Calculated properties

1. P42/nmc Hf0.5Zr0.5O2 containing 3.12 cation% La, 3.12 cation% Al and compensating vacancies on 1.56% of O sites, stress-free, one quasi-random Hf15Zr15LaAlO63 cell: DFT-LDA (remark: not checked against measurements; the tetragonal cell is distorted, and is tetragonal only on average) shortest edge of the pseudocubic cell 5.040 Å, middle edge of the pseudocubic cell 5.055 Å, longest edge of the pseudocubic cell 5.072 Å